Simulation summary

CaCu4In (F-43m) by WC -> calculated band gap Eg 0.00 eV
Sn5SiC6 (Cm) by HSE -> calculated band gap Eg 0.00 eV
tetragonal magnesium cyanamide (MgCN2) (I-4m2, no. 119) by M06-SX -> calculated band gap Eg 5.12 eV
NiAs-type vanadium phosphide, relaxed from the NiAs structure type by HSE -> calculated band gap Eg 0.00 eV
tetragonal Ru2Ge3 (P-4c2, no. 116) by r²SCAN -> calculated band gap Eg 0.46 eV; vs observed: band gap = 0.34 eV (tetragonal high-temperature phase, high-temperature phase, gap derived from resistivity, resistivity vs temperature)
monoclinic Mg2HfO4 (C2/m, no. 12) by GGA-PBEsol -> calculated band gap Eg 3.74 eV
tetragonal Ba3LaC4 (I4/mmm, no. 139), at the lattice parameters of Ba3LaO4 by HSE12s+SOC -> calculated band gap Eg 0.00 eV
ZnTaN2 (I41/amd), on the lattice of MgTaN2 by HSE -> calculated band gap Eg 0.00 eV